Calculated properties

[optB88-vdW//rev-vdW-DF2] H₂* on CH₂CHCH₂-precovered Mo(321), 2.7 CH₂CHCH₂ nm⁻², 1.11 nm² cell (remark: the same calculation in rev-vdW-DF2 missed its lab check on clean surfaces): surface binding energy of the adsorbate, E_b (negative if bound) = -0.26 eV
[r²SCAN] a-InGaZnO₄, O atom (neighbours Ga at 1.85 Å (which has 3 O), Zn at 1.87 Å (4 O), In at 2.05 Å (5 O); 3.52 Å from the defect) at an O vacancy holding one H (charge -1; as H on metal; the missing O was bonded to 1 In, 2 Ga and 1 Zn; nearest metals Zn at 1.9 Å, Ga at 1.9 Å, In at 2.5 Å, Ga at 2.9 Å and Ga at 3.1 Å) (remark: such values missed their lab check; a learned potential made the glass; it may ionize in a larger cell; metals trap two of the electrons, and in HSE06 such forms are almost never as stable as charge +1; includes a lasting rearrangement of the glass; the sign means little, as η is near 1): ¹⁷O quadrupole coupling constant (C_Q) = 4.54 MHz, electric field gradient asymmetry parameter = 0.89
[PBEsol] Si(110) surface with all other sites capped by H, band of the bend of SiH bonded to three Si (4 modes per cell) beside the reacting site before the step SiHCl3(g) → SiHCl2* + Cl* (at two bonded surface atoms (bare Ge and bare Ge)), 1.3 nm² cell (remark: not checked against measurements; rough, from few k-points): infrared intensity per cell, sum of the two in-plane polarizations = 1100 km/mol
[rev-vdW-DF2] the reaction CH3CH2OH* → CH2CH2OH* + H* on Ru(0001) precovered with 2.9 CH2CHCH2 per nm², 1.02 nm² cell (remark: this method missed its lab check on clean surfaces' barriers; any barrier to entering the layer is left out): saddle-point energy with respect to the gaseous reactant = 0.22 eV
[optB88-vdW//rev-vdW-DF2] elementary step Si₂H₆* → SiH₃SiH₂* + H* on RuSi(110) (CsCl structure, Ru/Si termination) precovered with 7.2 Cl nm⁻², 0.97 nm² cell (remark: not checked against measurements; the surface itself rearranges; the layer rearranges into a higher form than its reference, and a lower one may exist; an adsorbate has partly split): reaction energy with each species adsorbed separately = 0.50 eV
[HISS] 4H-silicon carbide, substitutional germanium on the silicon site neighboring a hydrogen interstitial (Ge_Si–Hᵢ), on the quasi-cubic site of Si, net spin 0 μB at charge +1 and 1 μB at charge 0, in a metastable form at charge +1 (remark: one charge is never the lowest (negative U)): configuration coordinate displacement ΔQ for the +1/0 transition = 1.71 amu^½ Å, peak atomic displacement for the +1/0 charge-state pair = 1.22 angstrom
[LAK with a full core hole on r2SCAN geometries] amorphous indium gallium zinc oxide with an atomic ratio of In:Ga:Zn = 1:4:1, O atom (neighbours Ga at 1.86 Å (which has 5 O), Ga at 1.88 Å (5 O), Ga at 1.91 Å (5 O)), defect-free, quenched sample 7, 1 eV broadening, energy scale calibrated to ZnO's measured peak (remark: not checked against measurements; a learned potential made the glass): O K-edge absorption cross section at the 1st of 2 peaks = 1.18 Mb, cross section at the 2nd of 2 maxima in the O K-edge NEXAFS = 0.60 Mb
[r²SCAN] monoclinic ZrO2 (space group P21/c), C on O's site next to Ti on Zr's site, charge -2, on the O site with 4 Zr at 2.15 to 2.27 Å, atom: Ti with 1 C at 1.90 Å and 6 O at 1.98 to 2.56 Å, part of the defect: ground-state Bader charge of Ti = 2.10 e
[r2SCAN+rVV10] otherwise clean germanium (001)-(2×1) surface, reaction Ga(CH3)2* → GaCH3* + CH3* (decomposition of an adsorbed fragment; the group's CH3 moves to a surface Ge atom that is three or more bonds from its site, and its Ga atom bonds to a surface Ge atom that is bonded to its site) at neighbouring atoms of two dimers in one row (Ge-Ga(CH3)2 and Ge-CH3), 2.56 nm² cell (remark: this method missed its lab check on barriers; a lower path may exist; the surface rearranged as it relaxed): E_act = 0.61 eV, barrier for the reverse reaction = 0.99 eV
[r2SCAN ΔSCF on r2SCAN+rVV10 geometries] clean m-HfO₂(1̄11), N atom (bonded to 2 C and Zr, and to Hf of the surface; N-C 1.46 to 1.47 Å, N-Zr 2.30 Å, N-surface Hf 2.30 Å) of intact adsorbed ZrCp(NMe2)3, coverage 0.76 per nm² (remark: its lab check passed, but had no case like this): BE(N 1s) relative to E_vac of the surface prior to adsorption (single-line experimental calibration) = 402.89 eV
[r2SCAN-D4/SMD//B3LYP-D4] the aqueous cleavage of the Si-O bond of Si(OH)3-OAl(OH)3⁻ (a cluster model of a silicate of Al) by H3PO4, 3 further explicit waters, etchant at 1 mol/L, an alternative to the lowest path found, associative path (remark: this method missed its lab check; the metal has fewer neighbors than in many solids, so may react far more easily than its film; the metal may hold too few waters; forms with a further bridge, which can be much lower, were left out): free energy of activation ΔG_act (25 °C, max. rise from reactants or any prior minimum) = 78.6 kJ mol⁻¹
[r2SCAN+rVV10] OH-terminated α-cristobalite SiO₂(101) with 4.9 single Si-OH groups per nm², band of the bend of OH bonded to Si (mixed with the Si-O stretch of OH bonded to Si; the 2nd highest in wavenumber of 3 such; one mode per cell) at the reacting site before the step Zr-O-H* + HfCl4 → Zr-O-HfCl3* + HCl (earlier: ZrCl4 binds at O-H and loses Cl as HCl, then H2O replaces the grafted group's Cl with OH, releasing HCl (three times)), 1.6 nm² cell (remark: such values missed their lab check in r2SCAN+rVV10): harmonic wavenumber = 989 cm^-1
[r2SCAN+rVV10] clean AlN(101̄0), surface Al atom (bonded to 3 N, and to I of the adsorbate; level with the adsorbate-free surface's top heavy atom) beside reacted SiH2I2 (split into H2ISi (on Al and N) and I (on Al)), coverage 1.08 per nm² (remark: other products may be lower): shortest Al–N bond = 1.85 angstrom, largest bond length d(Al–N) = 1.97 angstrom, length of the Al-I bond to the adsorbed species = 2.60 angstrom
[HSE06 on r2SCAN geometries] amorphous indium gallium zinc oxide with an atomic ratio of In:Ga:Zn = 1:1:2, O atom (bonded to 2 In and 2 Zn; 2.89 Å from the defect) at an O vacancy holding two H (charge +2; as one H on metal and a hydroxyl; the missing O was bonded to 2 In and 2 Zn; nearest metals Zn at 1.9 Å, In at 2.2 Å, In at 2.5 Å, Zn at 2.6 Å and Ga at 3.3 Å) (remark: such values missed their lab check; a learned potential made the glass): ¹⁷O quadrupole coupling constant (C_Q) = -2.63 MHz
[binary-encounter-Bethe (BEB) theory on G0W0 levels//ωB97X-D3(BJ)] gaseous SnF(hmds), name: (bis(trimethylsilyl)amido)fluorotin (remark: not checked against measurements): σ_ion (total, electron impact, 70 eV) = 33.1 Å², σ_ion (total, electron impact, 100 eV) = 31.9 Å², σ_ion (total, electron impact, 200 eV) = 24.9 Å², σ_ion (total, electron impact, 500 eV) = 14.4 Å², σ_ion (total, electron impact, 1000 eV) = 8.70 Å²
[LDA on r2SCAN+rVV10 geometries] free-standing TiO₂ in the rutile structure (P42/mnm, (110) slab, thickness = 6 cation layers), 2×1 cell, bare, doped with 1 Ca for Ti and 1 O vacancy per 38 Å² cell, dopants in the outermost cation layer (remark: the same calculation in r2SCAN+rVV10 missed its lab check): Ca segregation energy relative to the film center, negative when favorable = -1.323 eV per Ca
[rev-vdW-DF2] reaction Hf(NH3)CpCl* → Hf(NH2)CpCl* + H* on Hf/N-terminated HfN(100) (remark: the barrier may be too low, as DFT didn't follow the whole path): transition-state N–H bond length for the bond being broken = 1.36 angstrom, abs(ν_imag) at the TS, rigid slab = 1306 cm^-1, total net Bader charge of the adsorbed species in the TS geometry = -0.63 e, ZPVE correction to the forward barrier height = -0.24 eV
[HSE06-D3(BJ)//r2SCAN+rVV10] clean (110) face of InAs, reaction Bi(CH3)3(g) → Bi(CH3)2* + CH3* (dissociative adsorption; Bi(CH3)2 goes to the As atom and CH3 to the In atom) at two bonded surface atoms (bare In and bare As), 1.57 nm² cell (remark: r2SCAN+rVV10 missed its lab check on barriers; a higher saddle may lie on the way; a lower path may exist): E_a from the adsorbed state = 1.48 eV, transition-state energy relative to the separated reactants = 0.38 eV, barrier for the reverse reaction = 1.93 eV, E_a,overall (largest energy increase from any state to a later one) = 1.48 eV
[optB86b-vdW on r2SCAN geometries] NbSi2 (space group P6222), Ta migration by the vacancy mechanism, on Nb's site, paired with a vacancy of Nb (remark: the same calculation in r2SCAN missed its lab check; an upper bound): extrinsic diffusion activation energy (fixed vacancy concentration) = 4.84 eV
[DD-PBE0] hydrogen interstitial (H_i) in a-In-Sn-Zn-O with In:Sn:Zn = 4:1:1, 150-atom sample no. 1, Fermi level at the conduction band minimum, against ½H2 (remark: a learned potential made the glass; the activation energy is too high, to judge by measurements on In-Ga-Zn oxides): sum of the lowest formation energy and the long-range migration barrier, charge +1 = 0.14 eV
[PBEsol on rescaled r2SCAN geometries] Al₃Os₂ (space group I4/mmm), freestanding (110) thin film (t = 0.22 nm), 1 atomic layer, 300 K, current along [1-10] (remark: not checked against measurements): ballistic-limit G/W = 3.26 G₀/nm, area-normalized ballistic conductance = 1.15 ×10¹⁵ S/m², ballistic conductance per unit area relative to bulk = 1.99, conductivity normalised by its bulk value at the same constant τ = 2.07, percentage of ballistic conductance carried by majority-spin electrons = 44 %
[rev-vdW-DF2] S occupying an interstitial site under the Si-terminated (021) face of C49-TiSi₂, axes a < c < b, 1.2 S atoms/nm², most stable site up to 2.37 Å deep (remark: the real surface would probably be partly covered by its own adatoms; a host atom moved far off its site; metastable, as a structure with a displaced host atom lies over 1 eV lower): vertical offset of S above the highest atoms of the clean substrate = -2.66 angstrom, nearest-neighbor S–Si distance = 2.23 angstrom, nearest-neighbor S–Ti distance = 2.31 angstrom, Bader net atomic charge Q(S) = -1.28 e
[HSE06 on r2SCAN geometries] BeTe (beryllium telluride) (space group F4̄3m), in shear on (111) along [-1-12], other stresses relaxed (remark: on a coarse k-mesh that may miss the band edges): band-gap energy at the highest point of the r2SCAN stress–strain curve = 1.16 eV
[PBEsol] Ta (tantalum) (space group Im3̄m), tantalum interstitial at a screw dislocation with Burgers vector b = 1/2⟨111⟩, Burgers vector 1/2⟨111⟩, line along ⟨111⟩, one defect per 8.5 Å of line: lowest-energy site to core center distance = 3.5 angstrom, excess Voronoi volume of the lowest-energy site, evaluated in the undecorated dislocation core = 0.9 %